DFT results

1. Rb2AgVS4 (Fddd, no. 70): an optimally tuned hybrid (PBE-based) tuned fraction of short-range exact exchange 30.5 %, spread Ω of the Wannier function used in the optimal tuning 7.80 Å²
2. Mg3WN4 (Pmn2_1, no. 31): an optimally tuned hybrid (PBE-based) tuned fraction of short-range exact exchange 20.5 %, spread Ω of the Wannier function used in the optimal tuning 1.62 Å²
3. zinc-blende CuCl (F-43m, no. 216): an optimally tuned hybrid (PBE-based) tuned fraction of short-range exact exchange 32.8 %, spread Ω of the Wannier function used in the optimal tuning 1.24 Å²
4. AlTa3O9 (P-6c2, no. 188): an optimally tuned hybrid (PBE-based) tuned fraction of short-range exact exchange 28.5 %, spread Ω of the Wannier function used in the optimal tuning 1.01 Å²